Computed values

compound  symmetry  case  method  result
L21 ScCu2In  -  -  rSCAN  density of states N(E) averaged over approximately E_F ± 0.2 eV 0.345 states/eV per atom; mean magnitude of the group velocity on the Fermi surface 6.377 10⁵ m/s
TaMo5  #65  under 5 GPa  DFT-PBEsol  density of states N(E) averaged over approximately E_F ± 0.2 eV 0.499 states/eV per atom
In2Ga3AsBi4  Imm2  on the lattice of In2Ga3AsSb4  DFT (LDA)  density of states N(E) averaged over approximately E_F ± 0.2 eV 0.090 states/eV per atom
Nb2Sn  #65  -  DFT-PBEsol  density of states N(E) averaged over approximately E_F ± 0.2 eV 0.612 states/eV per atom; modulus of rigidity (Hill average) 63.23 GPa; aggregate Young's modulus Y (VRH) 168.2 GPa; ν_VRH 0.330; longitudinal wave velocity of the polycrystalline aggregate 5.240 km s⁻¹; transverse elastic wave velocity in the polycrystal 2.637 km s⁻¹